Simulation summary

Formula	Symmetry	Case	Method	Remark	Result
amorphous Ga-Zn-O with Ga:Zn = 5:1	-	Ga atom (bonded to 5 O; 3.78 Å from the defect) at an O vacancy holding one H (charge -1; as H on metal; the missing O was bonded to 3 Ga; nearest metals Ga at 1.9 Å, Ga at 2.0 Å, Ga at 2.5 Å, Ga at 2.9 Å and Zn at 3.0 Å)	LAK on r2SCAN geometries	such values missed their lab check; a learned potential made the glass; metals trap two of the electrons; includes a lasting rearrangement of the glass; the sign means little, as η is near 1	quadrupole coupling C_Q of ⁷¹Ga 15.1 MHz
reaction Al(hfac)* → Al* + hfac* on Al/Cu-terminated θ-CuAl2(101)	-	hfac: hexafluoroacetylacetonate	harmonic transition-state theory on r2SCAN+rVV10//rev-vdW-DF2	the same calculation in rev-vdW-DF2 missed its lab check on barriers; the surface itself rearranges; a much lower path may exist	log10 of the backward rate constant in s⁻¹ (300 °C, per site at unit coverages) 5.6
amorphous InGaZnO4 (cooled at 270 K/ps)	-	Zn atom (bonded to 4 O; 3.95 Å from the defect) at an O vacancy with one H 4.0 Å away (charge -1; as H on metal; the missing O was bonded to 2 In and 1 Ga; the metals nearest to the vacant site are Zn at 1.7 Å, In at 2.0 Å, In at 2.5 Å, Zn at 3.0 Å and Ga at 3.5 Å)	DFT (r2SCAN)	such values missed their lab check; a learned potential made the glass; it may ionize in a larger cell; metals trap two of the electrons, and in HSE06 such forms are almost never as stable as charge +1	quadrupole coupling C_Q of ⁶⁷Zn 27.7 MHz; field-gradient asymmetry η 0.64
Si(OH)₃-Si(OH)₃ as a silicon cluster model, Si-Si bond oxidized by H₂O₂(aq)	-	3 further explicit waters, etchant at 1 mol/L, multistep oxidation	LC-ωPBE-D3(BJ)/SMD//B3LYP-D4	this method missed its lab check; in ωB97M-V/SMD it lies below a neighboring minimum, so is no barrier from that side	Gibbs energy of the first transition state relative to the separated reactants (Si-O forms and H transfer, 25 °C) 75.8 kJ/mol
a free-standing (-111) film of 6 cation layers cut from monoclinic (P21/c) Hf0.5Zr0.5O2	-	Hf and Zr in alternate planes, bare, doped with 1 Y for Hf and 1 interstitial H per 44 Å² cell, dopants in the middle layers	r2SCAN on r2SCAN+rVV10 geometries	not checked against measurements	solution energy (taking up bixbyite Y2O3 and H2O and giving off monoclinic HfO2) 0.118 eV per Y; magnitude of the change on doping in the vacuum-level step 0.17 eV
Mg	P63/mmc	(10-11) surface, 17.0 Å slab, relaxed in the 1×1 cell, cut between atomic planes 2.02 Å apart, for the Mg atom 0.37 Å below the outermost atom	DFT (r2SCAN)	-	outward displacement from the bulk site 0.06 Å; lateral displacement from the bulk site 0.01 Å; shortest Mg-Mg distance 3.124 Å
bare In0.5Ga0.5As(110)	-	F atom (in F3S, which has no bond to the surface; bonded to S; F-S 1.57 Å; one of 2 alike) of reacted SF6 (split into F3S (with no bond to the surface), F (on In), F (on As) and F (on Ga)), coverage 0.69 per nm²	r2SCAN on r2SCAN+rVV10 geometries	the alloy is an ordered stand-in; other products may be lower; less sure, as electrons probably drifted into a level that the hole pulls down; a charge-transfer final state, so the main line may lie higher	Bader charge of F (with the core hole, counting its charge) 0.04 e; adsorbate's gain of Bader electrons with the core hole (which overstates the charge transfer) 0.41
otherwise adsorbate-free Si(001)-(2×1)	-	reaction CH3* + H* → CH4(g) (recombinative desorption) at facing atoms of two dimer rows (Si-CH3 and Ge-H), 2.36 nm² cell	r2SCAN+rVV10	a bare dimer is flat rather than buckled in some state	change in the cell's outward dipole (at the transition state, from the surface before the step) 0.04 e Å; Hirshfeld charge of the reacting Ge atom (at the transition state) 0.01 e; Hirshfeld charge of the reacting Si atom (at the transition state) 0.09 e; Hirshfeld charge of the reacting H atom (at the transition state) 0.00 e; Hirshfeld charge of the reacting C atom (at the transition state) -0.14 e; change in the cell's outward dipole (after the step, with any gaseous product gone, from the surface before the step) -0.20 e Å
HBr-covered MgO(100) (11.4 HBr/nm², initially bare)	-	1.41 nm² cell	r2SCAN+rVV10	a rebuilt layer, which a real surface needn't reach	shift of the vacuum level from the unmodified surface (against the potential deep in the slab) 3.09 eV
4H-silicon carbide	No. 186	defect pair of a vacancy on the C sublattice and a vanadium substitutional on Si, 4H polytype, charge +2, spin 1/2, on the hexagonal site of C and the quasi-cubic site of Si, about Cs symmetry, nucleus: Si with 4 C at 1.88 to 1.91 Å, 3.31 Å from the atom with the most spin	PBEsol on HSE06 geometries	the isotropic part lacks core polarization	isotropic ²⁹Si hyperfine coupling a -28.9 MHz; axial ²⁹Si hyperfine coupling b (A∥ = a + 2b) -1.87 MHz
reaction Ru(cyclo[C(CH2CH2)CHCHCHCH])(EtCp)* → Ru(EtCp)* + cyclo[C(CH2CH2)CHCHCHCH]* on Al/Ru-terminated RuAl(110)	-	-	harmonic transition-state theory on RPBE//rev-vdW-DF2	an adsorbate's ring lies on the surface, and has nearly left its metal	log10 of the forward rate constant in s⁻¹ (200 °C) 6.9; log10 of the forward rate constant in s⁻¹ (300 °C) 8.1; log10 of the forward rate constant in s⁻¹ (400 °C) 8.9
clean GaN(101̄0) surface	-	Cl atom (bonded to Al, and to Ga of the surface) of intact adsorbed AlMe2Cl, coverage 1.01 per nm²	PBEsol ΔSCF on r2SCAN+rVV10 geometries	its lab check passed, but had no case like this; at best metastable, as a reacted form is lower	core-level Cl 2p3/2 binding energy (from the vacuum level of the adsorbate-free surface, calibrated to one measured line) 204.37 eV
dinickel silicide (Ni₂Si)	No. 62	Sᵢ defect, most stable site, S taken from S2 gas	r2SCAN+rVV10 on rescaled r2SCAN geometries	not checked against measurements; the small cell strains the interstitial, raising its energy	solution energy (without zero-point energy) 3.73 eV; solution energy (with zero-point energy from r2SCAN) 3.77 eV
ZB gallium(III) arsenide	-	V_As-B_Ga pair, charge +1, Cs symmetry, atom: the defect's B, with 3 As as neighbours	DFT (r2SCAN)	-	on-site force constant (stiffest axis, with all other atoms held) 14.2 eV/Å²; on-site force constant (middle axis, with all other atoms held) 14.0 eV/Å²; on-site force constant (softest axis, with all other atoms held) 5.15 eV/Å²
amorphous Ga-Zn-O with Ga:Zn = 2:1	-	O atom (neighbours Ga at 1.86 Å (which has 4 O), Ga at 1.89 Å (5 O), Ga at 1.99 Å (4 O); 2.48 Å from the defect) at an O vacancy (charge +1; the missing O was bonded to 2 Ga and 1 Zn; nearest metals Ga at 1.6 Å, Zn at 1.8 Å, Ga at 3.1 Å, Zn at 3.3 Å and Ga at 3.5 Å)	LAK on r2SCAN geometries	not checked against measurements; a learned potential made the glass; this form is never the stable one in HSE06	isotropic ¹⁷O hyperfine coupling -131 MHz; principal ¹⁷O hyperfine value (smallest in size) -116 MHz; principal ¹⁷O hyperfine value (middle in size) -116 MHz; principal ¹⁷O hyperfine value (largest in size) -161 MHz
tungsten adatom on iridium (110)	-	-	DFT-PBEsol	the same calculation in r2SCAN+rVV10 missed its lab check on barriers	hopping diffusion barrier in the second easiest direction 2.197 eV; barrier for exchange with a surface atom 0.894 eV
the reaction MoOCl3* → MoCl3* + O* on Si-terminated Mo5Si3(110)	-	-	rev-vdW-DF2	this method missed its lab check; a bond is so stretched that an adsorbate may be little more than its pieces; the barrier may be far too high, as the path may not begin at the reactant's lowest pose	activation barrier from the adsorbed reactant 0.69 eV
beta-gallia	No. 12	C_O-C_O pair, charge +1, at a 3-fold site of O, Ci symmetry	DFT (r2SCAN)	-	bond length C-C (at the defect) 1.303 Å; net spin moment 1 μB
MoO₂Cl₂(a) → MoOCl₂(a) + O(a) on Si-terminated Mo₃Si(110) predosed to a coverage of 17.7 Mo atoms/nm²	-	1.35 nm² cell	optB88-vdW//rev-vdW-DF2	the same calculation in rev-vdW-DF2 missed its lab check on clean surfaces' barriers; an adsorbed state may be short-lived; it may split as it lands; the barrier may be far too high, as the path may not begin at the reactant's lowest pose	activation barrier from the adsorbed reactant 0.50 eV
SiH3Cl adsorbed on Ru/Si-terminated CsCl-type RuSi(110) precovered with 3.1 PF3 per nm²	-	0.97 nm² cell	rev-vdW-DF2	it may split as it lands	net Bader charge on the adsorbate 0.07 e; work function change on adsorption -0.02 eV; highest harmonic wavenumber of the adsorbate 2176 cm-1
amorphous In-Zn-O with In:Zn = 1:3	-	Zn atom (bonded to 4 O; 2.63 Å from the defect) at interstitial H (charge -1; as a hydroxyl; nearest metals In at 2.5 Å, Zn at 2.5 Å, Zn at 2.6 Å, Zn at 2.6 Å and Zn at 2.7 Å)	HSE06 on r2SCAN geometries	such values missed their lab check; a learned potential made the glass; it may ionize in a larger cell; metals trap two of the electrons, and in HSE06 such forms are almost never as stable as charge +1; includes a lasting rearrangement of the glass	quadrupole coupling C_Q of ⁶⁷Zn 23.2 MHz
the reaction BH3* → BH2* + H* on Rh(111) precovered with 2.5 Me-amd per nm²	-	1.57 nm² cell, Me-amd: N,N'-dimethylacetamidinate	rev-vdW-DF2	this method missed its lab check on clean surfaces' barriers; the clean surface's cell may differ in width	energy of the transition state less that on the clean surface, both relative to the gas 0.03 eV
c-silicon	-	B_Si-Au_Si pair, in its lowest form at each charge	DD-r2SCAN	the spin is unsure; the pair may not be bound	transition level above valence band (0/-1) 0.55 eV; pressure coefficient of the transition level's height above the valence band (0/-1) 13 meV/GPa; pressure coefficient of the transition level's depth below the conduction band (0/-1) -30 meV/GPa
GaP (space group F-43m) doped with 7.7×10²⁰ cm⁻³ Sn occupying 3.12% of the Ga sublattice	-	periodic array of neutral dopants, at the undoped r2SCAN lattice, no spin-orbit coupling	DFT (r2SCAN)	not checked against measurements	number of free electrons per dopant 1
diffusion of the pair of substitutional Cl and a vacancy on Ni sites along the Σ9 (221)[1-10] symmetric tilt grain boundary in CsCl-type NiAl	-	-	RPBE	not checked against measurements; the defect's lowest form includes an antisite, and might come apart	segregation energy from the same defect in bulk NiAl (negative if bound) -1.36 eV
clean (001) surface of germanium with 2×1 periodicity	-	neutral Bi atom on Ge's site, 1.28 nm² cell	r2SCAN+rVV10	this method missed its lab check; includes a rearrangement of the surface	segregation energy from the ninth atomic layer to the top atomic layer (negative if favourable) -1.67 eV
aqueous species Hf(C₄H₃O₆)(H₂O)₅⁺	-	dodecahedral, singlet, ligand bound by 1 alcohol O and 2 carboxyl O, protonated at alcohol O; ligand, in any protonation state: L-tartrate	B3LYP-D4/C-PCM with no outer waters	-	O-H bond length of the most positive H 0.971 Å; zero-point energy 537.1 kJ/mol; coordination number of Hf 8
clean Al(110) surface after addition of 13.3 F/nm²	-	recoil ejection of F from the surface, kick along the outward normal to the F atom, which has 1 F-Al bond to the surface and is outermost, 0.90 nm² cell at 0 K	r2SCAN+rVV10 on r2SCAN geometries	the same calculation in r2SCAN missed its lab check on differences between elements' cohesive energies	frozen-atom removal energy (to take neutral F far away with every atom frozen) 7.05 eV
germanium (Ge)	No. 227	ordered alloy with As substituting for 1 of 16 Ge atoms, neutral Ge15As cell of symmetry F-43m, in tension along [111], other stresses relaxed	DFT (r2SCAN)	-	transverse strain (along [1-10], at 15% tensile strain) -1.8 %; transverse strain (along [1-10], at 17.5% tensile strain) -2.0 %; transverse strain (along [1-10], at 20% tensile strain) -2.2 %; transverse strain (along [1-10], at 22.5% tensile strain) -2.0 %
hafnium monocarbide (HfC)	No. 225	vacancy-assisted W migration, on Hf's site, paired with a vacancy of Hf	PBEsol on r2SCAN geometries	not checked against measurements; a lower path may be missing; activation energies built on it missed their lab check	migration barrier (in all three dimensions) 6.16 eV; top of the highest hop in which the guest moves (above the lowest guest-vacancy pair) 6.16 eV
β-silicon nitride	-	Ge_Si-C_Si pair, net spin 1 μB at charge -1 and 0 μB at charge -2	hybrid DFT (HSE06)	such values missed their lab check	relaxation energy (charge -1, from the geometry of charge -2) 1.84 eV; Huang Rhys factor (charge -1, from the geometry of charge -2) 34; effective phonon energy (charge -1, along the -1/-2 configuration coordinate) 51 meV; relaxation energy (charge -2, from the geometry of charge -1) 1.39 eV; Huang Rhys factor (charge -2, from the geometry of charge -1) 18; effective phonon energy (charge -2, along the -1/-2 configuration coordinate) 73 meV
TiN(111) with a full NH adlayer extending the nitrogen sublattice	-	surface N atom (bonded to 2 H and 3 Ti; donating an H bond to Cl, donating an H bond to N; 0.2 Å above the adsorbate-free surface's top heavy atom) beside intact adsorbed AlCl3, coverage 1.08 per nm²	PBEsol ΔSCF on r2SCAN+rVV10 geometries	its lab check passed, but had no case like this; an idealized termination; a bond of the surface opens	core-level N 1s binding energy (from the Fermi level, calibrated to one measured line) 398.00 eV; core-level N 1s binding-energy shift (relative to the substrate's own line) 0.56 eV